Compound	Case	Theory	Remark	log10 of the W(110)/Si3N4 uptake rate ratio at 150 °C	log10 of the W(110)/Si3N4 uptake rate ratio at 250 °C	log10 of the W(110)/Si3N4 uptake rate ratio at 350 °C
W(110) (bare) against a-Si3N4 terminated by NH2 at 4.3 per nm² and NH at 4.3 per nm²	initial uptake of dicarbonyl(methylcyclopentadienyl)(nitrosyl)molybdenum after the inhibitor acetylacetone (enol) (100 Pa; a full layer wherever it stays), at 10 Pa precursor	transition-state theory on optB88-vdW//r2SCAN+rVV10 (no better than guessing on published processes)	r2SCAN+rVV10 missed its lab check on sticking probabilities; first steps on ideal surfaces, not a film's selectivity; one patch of a glass that a learned potential made; the slab has a lower form; this approach missed its lab check on selectivity; uptake on W(110) is rough	3.7	2.4	1.3